Q: What does HISS give for Hf3PTe3 (P21/m)?
A: The DOS within ~0.4 eV of EF is 0.273 states/eV per atom.

Task: estimate the HISS result for a neutral H interstitial in LaAl3Ge2 (P63/mmc) (48-atom cell).
Answer: DOS within ~0.4 eV of EF 0.307 states/eV per atom

Task: estimate the AM05 result for BaY2S3 (P-3m1).
Answer: DOS within ~0.4 eV of EF 0.401 states/eV per atom

Q: What does HSE give for a neutral Mo-on-Cu antisite in Mo5CuAl2 (P-4m2) (32-atom cell)?
A: The DOS within ~0.4 eV of EF is 0.439 states/eV per atom.

Task: estimate the LDA result for Zr6Co6Li2Ni (Immm).
Answer: DOS within ~0.4 eV of EF 0.899 states/eV per atom

Task: estimate the r²SCAN result for a neutral calcium-on-platinum antisite defect (next to 6 Ca and 3 Ge) in CaPtGe (P31m) (supercell of 27 atoms).
Answer: DOS within ~0.4 eV of EF 0.405 states/eV per atom

Task: estimate the HISS result for a platinum-for-palladium substitution (12-fold site) in HfPd5Al (P4/mmm) (1 of 20 replaced).
Answer: DOS within ~0.4 eV of EF 0.143 states/eV per atom

Task: estimate the HSE result for a gold-for-silver substitution (site 2 of 3) in Pd3Ag5 (Cmmm) (1 of 20 replaced).
Answer: DOS within ~0.4 eV of EF 0.240 states/eV per atom

Q: What does TM give for the neutral hydrogen interstitial in V4C3 (Cmmm) (supercell of 28 atoms)?
A: The DOS within ~0.4 eV of EF is 0.568 states/eV per atom.

Q: What does optB88-vdW give for 2H-TaS2?
A: The DOS within ~0.4 eV of EF is 0.645 states/eV per atom.

Task: estimate the r²SCAN result for a neutral strontium-site vacancy in BaSrFeO4 (Cmcm) (supercell of 28 atoms).
Answer: DOS within ~0.4 eV of EF 0.167 states/eV per atom, degree of spin polarisation around EF -8.70 %, net spin magnetic moment per cell 14.06 μ_B and maximum atom-resolved spin moment 2.939 μ_B

Task: estimate the HSE result for a manganese-for-niobium substitution (8-fold site) in gamma-Nb5Si3 (1 of 20 replaced).
Answer: DOS within ~0.4 eV of EF 0.511 states/eV per atom, degree of spin polarisation around EF 0.98 %, net spin magnetic moment per cell 2.294 μ_B and maximum atom-resolved spin moment 3.751 μ_B

Task: estimate the optPBE-vdW result for a neutral Te vacancy (3-fold site) in LaZrTe3 (C2/m) (30-atom cell).
Answer: DOS within ~0.4 eV of EF 0.653 states/eV per atom

Task: estimate the HISS result for a mercury-for-aluminum substitution (8-fold site) in NbRh2Al3 (P4/mmm) (1 of 12 replaced).
Answer: DOS within ~0.4 eV of EF 0.254 states/eV per atom

Q: What does HSE give for a molybdenum-for-vanadium substitution (site 1 of 2) in Zr3V3C (Fd-3m) (1 of 12 replaced)?
A: The DOS within ~0.4 eV of EF is 0.842 states/eV per atom.

Task: estimate the vdW-DF-cx result for Os3O6Br5Cl (Fmm2) (remark: doubtful: the average over energy may be far from the value at the Fermi level itself, and can even change the other way).
Answer: DOS within ~0.4 eV of EF 0.680 states/eV per atom

Task: estimate the r²SCAN result for a phosphorus-for-silicon substitution (site 8 of 8) in Si4CGe3 (Pmm2) (with 6.25% phosphorus).
Answer: DOS within ~0.4 eV of EF 0.115 states/eV per atom

Task: estimate the GGA-PBEsol result for a neutral oxygen-site vacancy (2-fold site) in EuSeO3Cl (Pnma) (supercell of 24 atoms).
Answer: DOS within ~0.4 eV of EF 1.401 states/eV per atom, degree of spin polarisation around EF 96.06 %, net spin magnetic moment per cell 26 μ_B and maximum atom-resolved spin moment 6.306 μ_B

Task: estimate the OFR2 result for a rhenium-for-tantalum substitution in D022 TaAl3 (I4/mmm) (1 of 9 replaced).
Answer: DOS within ~0.4 eV of EF 0.244 states/eV per atom

Q: What does WC give for a neutral niobium-site vacancy (site 2 of 5) in Nb14MoRh (P4/mmm) (supercell of 32 atoms)?
A: The DOS within ~0.4 eV of EF is 1.004 states/eV per atom.

Task: estimate the LDA result for Au substituting for Cu in L12 PdCu3 (Pm-3m) (8.33% Au).
Answer: DOS within ~0.4 eV of EF 0.353 states/eV per atom

Task: estimate the r²SCAN result for a neutral native gold interstitial in Au2Ag (I41/amd) (supercell of 24 atoms).
Answer: DOS within ~0.4 eV of EF 0.262 states/eV per atom

Task: estimate the HISS result for a germanium-for-aluminum substitution (next to 6 Al, 2 Cu, 2 Ti and 2 W) in Ti2WCuAl8 (Amm2) (1 of 24 replaced).
Answer: DOS within ~0.4 eV of EF 0.310 states/eV per atom

Q: What does WC give for Nb4AlC3 MAX phase?
A: The DOS within ~0.4 eV of EF is 0.314 states/eV per atom.